Calculated properties

Sb4SeTe5 (space group C2/m) (uniaxially strained by -1% along [100]) was studied in PW91, where its energy relative to the unstrained cell equals 0.118 meV/atom and its uniaxial stress, positive in tension equals -0.196 GPa.

GeSc2Se2Te2 (space group Imm2) (-3% biaxial strain in the (001) plane) was studied in PET-MAD-S 1.6+D3(BJ) (machine-learned potential), where its energy relative to the unstrained cell equals 23.11 meV/atom and its mean in-plane stress, positive in tension equals -4.986 GPa.

Within SevenNet-0 (machine-learned potential), Zr2HfN3 (space group P-3m1) (+1% biaxial strain parallel to (0001)) is found to have an energy relative to the unstrained cell of 2.415 meV/atom and a mean in-plane stress, positive in tension of 3.166 GPa.

wurtzite CdS (space group P6_3mc) (+3% biaxial strain parallel to (0001)) was studied in CHGNet 0.3.0+D3(BJ) (machine-learned potential), where its energy relative to the unstrained cell equals 9.506 meV/atom and its mean in-plane stress, positive in tension equals 1.606 GPa.

GeSi11 (space group Cm) (-2.4% biaxial strain parallel to (001)) was studied in r2SCAN (remark: doubtful), where its energy relative to the unstrained cell equals 15.12 meV/atom.

Within LDA, GeBi2Sb2Se7 (space group P3m1) (+1% biaxial strain in the (0001) plane) is found to have an energy relative to the unstrained cell of 1.549 meV/atom and a mean in-plane stress, positive in tension of 0.976 GPa.

Within PET-MAD-S 1.6 (machine-learned potential), a 2D sheet of TaSe2 (ε_xx = +3%, other strain components zero, x ∥ shortest lattice vector) is found to have an energy relative to the unstrained cell of 7.001 meV/atom and a uniaxial stress, positive in tension of 2.159 N/m.

AlGaO3 (space group R32) (+0.5% biaxial strain parallel to (0001)) was studied in PBEsol, where its energy relative to the unstrained cell equals 0.625 meV/atom and its mean in-plane stress, positive in tension equals 2.516 GPa.

Within r2SCAN+rVV10, PtHfS2Se2 (space group P2/m) (+2.25% shear, axes [001] and [010]) is found to have an energy relative to the unstrained cell of 1.292 meV/atom and a shear stress of 0.828 GPa.

Within PBE, SiGe (space group P-6m2) ((10-10) in-plane biaxial strain of -1.5%, no out-of-plane cell relaxation) is found to have an energy relative to the unstrained cell of 6.212 meV/atom and a mean in-plane stress, positive in tension of -3.100 GPa.

Within HSE06, Pb3Ti2SnO9 (space group P4mm) (-0.75% biaxial strain in the (001) plane) (remark: doubtful: it includes the strain energy of another functional's geometry) is found to have an energy relative to the unstrained cell of -1.068 meV/atom.

Within GFN1-xTB (tight binding), Ga5AlN6 (space group R3) (-2.4% biaxial strain in the (0001) plane, other dimensions held) is found to have an energy relative to the unstrained cell of 11.69 meV/atom and a mean in-plane stress, positive in tension of -6.417 GPa.

A 2D sheet of TiHf2S6 (in-plane strain: +0.5%, biaxial) was studied in vdW-DF, where its energy relative to the unstrained cell equals 0.583 meV/atom and its mean in-plane stress, positive in tension equals 0.479 N/m.

GeSi2O6 (space group C2) (-1.5% biaxial strain in the (100) plane) was studied in PET-OMat-S (machine-learned potential), where its energy relative to the unstrained cell equals 1.725 meV/atom and its mean in-plane stress, positive in tension equals -1.369 GPa.

Within PBE, Zr3HfN4 (space group P4/mmm) (-1.2% biaxial strain parallel to (001)) (remark: doubtful) is found to have an energy relative to the unstrained cell of 6.828 meV/atom.

Within LDA, SnGeTe2 (space group R-3m) (+2.4% biaxial strain parallel to (0001)) is found to have an energy relative to the unstrained cell of 8.714 meV/atom and a mean in-plane stress, positive in tension of 1.950 GPa.